the gas-phase dissociation iBu⁺ (rearranged) → C3H6⁺ + CH3 (parent molecule: isobutyl radical) was studied in ωB97M-V//ωB97X-D3(BJ) (remark: not checked against measurements), where its dissociation energy D_0 equals 4.01 eV.

WHF₂⁻(g) → WHF⁻(g) + F(g) was studied in ωB97M-V//ωB97X-D3(BJ) (remark: not checked against measurements; a ground state's spin is unsure), where its dissociation energy D_0 equals 5.83 eV.

Within ωB97M-V//ωB97X-D3(BJ), the gas-phase dissociation HfCl4(PMe3)⁺ → HfCl3(PMe3) + Cl⁺ (remark: not checked against measurements) is found to have a dissociation energy D_0 of 9.60 eV.

Within ωB97M-V//ωB97X-D3(BJ), the gas-phase dissociation ZrCl2(NMe2)⁻ → ZrCl(NMe2)⁻ + Cl (remark: not checked against measurements) is found to have a dissociation energy D_0 of 5.39 eV.

the gas-phase dissociation RuCp(allyl)⁻ → RuCp + allyl⁻ was studied in ωB97M-V//ωB97X-D3(BJ) (remark: not checked against measurements), where its dissociation energy D_0 equals 3.94 eV.

the gas-phase dissociation Si(allyl)F3⁺ → Si(allyl)F2⁺ + F was studied in ωB97M-V//ωB97X-D3(BJ) (remark: not checked against measurements), where its dissociation energy D_0 equals 4.62 eV.

Within ωB97M-V//ωB97X-D3(BJ), H⁺ formation from IrH⁺ by Ir loss in the gas phase (remark: not checked against measurements; includes a large, rough spin-orbit shift) is found to have a dissociation energy D_0 of 7.67 eV.

Within ωB97M-V//ωB97X-D3(BJ), the gas-phase dissociation HfCl2(OtBu)⁺ → HfCl2 + OtBu⁺ (rearranged) (remark: not checked against measurements) is found to have a dissociation energy D_0 of 4.15 eV.

the gas-phase dissociation BEtCl2⁻ → BCl2 + C2H5⁻ was studied in ωB97M-V//ωB97X-D3(BJ) (remark: not checked against measurements; the ion is at best metastable), where its dissociation energy D_0 equals 4.68 eV.

the gas-phase dissociation Zr(OMe)4(CO)⁻ → Zr(OMe)3(CO)⁻ + OCH3 was studied in ωB97M-V//ωB97X-D3(BJ) (remark: not checked against measurements), where its dissociation energy D_0 equals 3.93 eV.

Within ωB97M-V//ωB97X-D3(BJ), gas-phase cleavage of the parent ion POCl⁺ into the fragment ion PO⁺ and atomic Cl (remark: not checked against measurements) is found to have a dissociation energy D_0 of 1.08 eV.

F⁻ formation from gas-phase AlOF₂⁻ by neutral loss of AlOF was studied in ωB97M-V//ωB97X-D3(BJ) (remark: not checked against measurements), where its dissociation energy D_0 equals 4.99 eV.